DFT results

Formula  Symmetry  Case  Functional  Remark  Result
reaction BC* → B* + C* on Ni/Si-terminated NiSi(111)  -  -  harmonic transition-state theory on r2SCAN+rVV10//rev-vdW-DF2  the same calculation in rev-vdW-DF2 missed its lab check on barriers  decadic logarithm of the forward rate coefficient in s⁻¹ at 200 °C -1.0; decadic logarithm of the forward rate coefficient in s⁻¹ at 300 °C 1.5; decadic logarithm of the forward rate coefficient in s⁻¹ at 400 °C 3.2
thiospinel CuIr2S4  -  r2SCAN structure  r2SCAN + spin-orbit coupling  -  mean Fermi velocity vF 2.30 ×10⁵ m/s
polar orthorhombic (Pca21) ZrO2 with Ca on 3.12% of the cation sites and compensating vacancies on 1.56% of the O sites  -  stress-free, one quasi-random Zr31CaO63 cell  LDA  not checked against measurements  isotropic aggregate bulk modulus, (KV + KR)/2 220 GPa; shear modulus G (VRH) 102 GPa
tungsten disilicide  I4/mmm  slip by 1/2[1-11] on the (110) plane, between atomic planes 2.34 Å apart, under 3% tensile strain along the plane's normal, counting the work against that constant stress  LDA on r2SCAN geometries  not checked against measurements  γ_usf, relaxed parallel as well as perpendicular to the slip plane 1801 mJ/m²
one bismuth atom on an unsupported 1T-phase TiS2 monolayer with one sulfur vacancy on the upper side  -  where it lands from above  r2SCAN+rVV10  this method missed its lab check  z − z_mid, with z_mid the mid-plane of the sheet 2.22 Å
adsorbate-free Mo (110) facet  -  In atom (in CH3In; bonded to C, and to 4 Mo of the surface) of reacted InMe3 (split into CH3In (on Mo) and 2 × CH3 (on Mo)), coverage 0.89 per nm²  r2SCAN ΔSCF on r2SCAN+rVV10 geometries  its lab check passed, but had no case like this; its calibration, in a metal, may not carry over; other products may be lower  In 3d5/2 core-level binding energy relative to EF (calibrated against one experimental peak) 443.43 eV
α-cristobalite SiO2(101) surface with 4.9 single silanol groups per nm²  -  band of the rock of CH3 bonded to O (4 modes per cell) at the reacting site after the step O-H* + Si(nPr)(OMe)3 → O-Si(nPr)(OMe)2* + MeOH, 1.6 nm² cell  rev-vdW-DF2  not checked against measurements; the product may have lower forms  absolute IR intensity A per cell (E-field perpendicular to the surface) 2.9 km/mol
TaSi2  P6222  interstitial Na  RPBE on r2SCAN geometries  not checked against measurements; it pushes an atom of Si off its site  E_sol(Na) vs. bulk Na 6.73 eV